{"formula": "diamond cubic Si", "sg": "Fd-3m", "case": "N on Si's site next to interstitial Ni, net spin 0 μB at charge +1 and 1 μB at charge 0, in a metastable form at charge 0", "xc": "HISS", "remark": "a lower electronic state was found; such values missed their lab check", "Eem for electron capture at q = +1 (vertical, if radiative) [eV]": 0.58, "optical ionization energy (vertical) for electron detrapping from charge 0 [eV]": 1.36, "vertical emission energy for radiative hole capture at charge state 0 [eV]": 0.06, "E_abs for hole photoemission to the valence band from q = +1 (vertical) [eV]": 0.84}
{"formula": "monoclinic HfO2", "sg": "P21/c", "case": "Sn on Hf's site next to interstitial H, net spin 1 μB at charge 0 and 0 μB at charge -1, in a metastable form at charge 0", "xc": "HISS", "remark": "one charge is never the lowest (negative U); it has rearranged away from the named sites; such values missed their lab check", "Eem for electron capture at q = 0 (vertical, if radiative) [eV]": 1.30, "optical ionization energy (vertical) for electron detrapping from charge -1 [eV]": 5.16}
{"formula": "4H-silicon carbide", "sg": "P63mc, #186", "case": "O_i-Si_C, quasi-cubic (k) C site, total magnetic moment 0 μB for q = +2 and 1 μB for q = +1, metastable configuration for q = +2", "xc": "r²SCAN", "remark": "one charge is never the lowest (negative U); such energies were too low in their lab check", "Eem for electron capture at q = +2 (vertical, if radiative) [eV]": 0.56, "E_abs for hole photoemission to the valence band from q = +2 (vertical) [eV]": 2.05}
{"formula": "zincblende Si0.5Ge0.5", "case": "V_Ge-P_Si, atomically ordered alloy, net magnetization 1 μB/cell (q = 0), 0 μB/cell (q = -1)", "xc": "r²SCAN", "remark": "the same atoms are lower as another defect; such energies were too low in their lab check", "Eem for electron capture at q = 0 (vertical, if radiative) [eV]": 0.21, "E_abs for hole photoemission to the valence band from q = 0 (vertical) [eV]": 0.56}